First-principles data

According to hybrid DFT (HSE06), a Si atom (bonded to 1 H at 1.49 Å and 3 Si at 2.34 to 2.37 Å; 0.7 Å into the Si from the interface) in a stack of nitrogen-containing SiO2 on the (110) surface of silicon (remark: one small model of the interface) has a ground-state IAO charge of Si of 0.01 e.